Compound & Case & Functional & Remark & Result \\
\hline
hydroxylated (0001) surface of α-Al2O3 with a bridging OH density of 15.3 nm⁻² & C atom (bonded to 2 H, C and Al; one of 3 alike) of intact adsorbed AlEt3, at a coverage of 0.73/nm² & r²SCAN ΔSCF on r²SCAN+rVV10 geometries & its lab check passed, but had no case like this & C 1s BE (vs. E_vac of the adsorbate-free surface, one-point calibration to experiment) 287.55 eV \\
α-cristobalite SiO2(101) with 4.9 single silanols per nm² & C atom (in C7H13HfN2; bonded to H, 2 C and Hf; one of 5 alike) of the adsorbed product of the step O-Hf(C5H5)(NMe2)2* + NH3 → O-Hf(C5H5)(NH2)(NMe2)* + HNMe2 (earlier: HfCp(NMe2)3 binds at O-H and loses NMe2 as HNMe2), coverage 0.61 per nm² & HSE06 ΔSCF on r²SCAN+rVV10 geometries & its lab check passed, but had no case like this; the product may have lower forms & C 1s BE (vs. E_vac of the adsorbate-free surface, one-point calibration to experiment) 290.64 eV \\
Si(100)-(2×1):H with H–Si–Si–H dimers & C atom (in C2H6Ga; bonded to 3 H and Ga; one of 2 alike) of reacted GaMe3 (split into C2H6Ga (on Si) and CH3 (on Si)), at a coverage of 0.85/nm² & r²SCAN ΔSCF on r²SCAN+rVV10 geometries & its lab check passed, but had no case like this; other products may be lower & C 1s BE (vs. E_vac of the adsorbate-free surface, one-point calibration to experiment) 288.58 eV \\
gaseous ethylene (C2H4) & C atom (bonded to 2 H and C; one of 2 alike), gas phase, single molecule & RPBE ΔSCF on r²SCAN+rVV10 geometries & - & C 1s core ionization energy (vacuum-level reference, calibrated using one measured peak) 290.81 eV; E_B(C 1s) − E_B(C 1s of C bonded to 4 H in gas-phase CH4) -0.03 eV \\
adsorbate-free Rh (111) facet & C atom (bonded to H and 2 C, and to 3 Rh of the surface) of intact adsorbed MgCp2, at a coverage of 1.01/nm² & PBEsol ΔSCF on r²SCAN+rVV10 geometries & its lab check passed, but had no case like this; partly dissociated, with a bond stretched by over 18%; at best metastable, as a reacted form is lower & Fermi-referenced C 1s XPS binding energy calibrated to a single measured peak 284.57 eV \\
bare NiAl(110) & C atom (bonded to O and Ni, and to Ni of the surface; one of 2 alike) of intact adsorbed Ni(CO)4, coverage 1.08 per nm² & PBEsol ΔSCF on r²SCAN+rVV10 geometries & its lab check passed, but had no case like this; partly dissociated, with a bond stretched by over 18%; at best metastable, as a reacted form is lower & Fermi-referenced C 1s XPS binding energy calibrated to a single measured peak 286.18 eV \\
adsorbate-free Ru (0001) facet & C atom (bonded to 3 H and C; C-C 1.50 Å; one of 3 alike) of intact adsorbed Si(OEt)4, at a coverage of 0.99/nm² & r²SCAN ΔSCF on r²SCAN+rVV10 geometries & its lab check passed, but had no case like this; the hole is probably overscreened in this small cell & Fermi-referenced C 1s XPS binding energy calibrated to a single measured peak 285.34 eV \\
Mo(110), with half a layer of O in threefold hollows (2×1) & C atom (in C6H8Ru; bonded to H, 2 C and Ru; one of 4 alike) of reacted (benzene)(1,3-cyclohexadiene)ruthenium (split into C6H8Ru (on Mo and O) and C6H6 (with no bond to the surface)), coverage 0.89 per nm² & RPBE ΔSCF on r²SCAN+rVV10 geometries & its lab check passed, but had no case like this; other products may be lower & Fermi-referenced C 1s XPS binding energy calibrated to a single measured peak 284.29 eV \\
clean m-HfO2(-111) & C atom (bonded to O and 2 C) of intact adsorbed hexafluoroacetylacetone (enol), at a coverage of 0.76/nm² & PBEsol ΔSCF on r²SCAN+rVV10 geometries & its lab check passed, but had no case like this; at best metastable, as a reacted form is lower & C 1s BE (vs. E_vac of the adsorbate-free surface, one-point calibration to experiment) 292.17 eV \\
AlN(10-10) surface with every topmost Al capped by one NH2 and every topmost N by one H & C atom (in C9H24HfN3; bonded to 3 H and N; one of 3 alike) of the adsorbed product of the step N-H* + Hf(NEtMe)4 → N-Hf(NEtMe)3* + HNEtMe, at a coverage of 1.08/nm² & PBEsol ΔSCF on r²SCAN+rVV10 geometries & its lab check passed, but had no case like this; the product may have lower forms & C 1s BE (vs. E_vac of the adsorbate-free surface, one-point calibration to experiment) 289.19 eV \\
bare NiSi(010), in the setting Pnma, whose b is the shortest axis & C atom (bonded to H and 2 C; one of 2 alike) of intact adsorbed Pt(MeCp)Me3, coverage 0.89 per nm² & PBEsol ΔSCF on r²SCAN+rVV10 geometries & its lab check passed, but had no case like this; the thin slab distorts; the surface is metastable, as it has a lower form; partly dissociated, with a bond stretched by over 18%; at best metastable, as a reacted form is lower & Fermi-referenced C 1s XPS binding energy calibrated to a single measured peak 284.00 eV \\
clean rutile TiO2(110) surface & C atom (in C2H6N; bonded to 3 H and N; one of 2 alike) of the adsorbed product of the step Hf(NMe2)4 → Hf(NMe2)3* + NMe2*, at a coverage of 0.87/nm² & r²SCAN ΔSCF on r²SCAN+rVV10 geometries & its lab check passed, but had no case like this; the product may have lower forms & C 1s BE (vs. E_vac of the adsorbate-free surface, one-point calibration to experiment) 291.22 eV \\
gaseous 1-methoxy-2-methyl-2-propanol (Hmmp) & C atom (bonded to 2 H, O and C), gas phase, single molecule & HSE06 ΔSCF on r²SCAN+rVV10 geometries & - & C 1s core ionization energy (vacuum-level reference, calibrated using one measured peak) 291.97 eV; E_B(C 1s) − E_B(C 1s of C bonded to 4 H in gas-phase CH4) 1.13 eV \\
bare RuAl(110) & C atom (in C10H9Ru; bonded to H, 2 C and Ru, and to Ru of the surface) of reacted RuCp2 (split into C10H9Ru (on Al and Ru) and H (on Ru)), coverage 1.00 per nm² & r²SCAN ΔSCF on r²SCAN+rVV10 geometries & its lab check passed, but had no case like this; other products may be lower & Fermi-referenced C 1s XPS binding energy calibrated to a single measured peak 284.50 eV \\
bare Ir(111) & C atom (bonded to 2 H and C, and to Ir of the surface) of intact adsorbed AlEt3, coverage 0.98 per nm² & r²SCAN ΔSCF on r²SCAN+rVV10 geometries & its lab check passed, but had no case like this; partly dissociated, with a bond stretched by over 18% & Fermi-referenced C 1s XPS binding energy calibrated to a single measured peak 283.90 eV \\
clean Ge(100)-p(2×2) surface with asymmetric dimers & C atom (bonded to H, O and 2 C) of intact adsorbed iPrOH, at a coverage of 0.78/nm² & PBEsol ΔSCF on r²SCAN+rVV10 geometries & less sure, as electrons probably drifted into a level that the hole pulls down & C 1s BE (vs. E_vac of the adsorbate-free surface, one-point calibration to experiment) 291.63 eV \\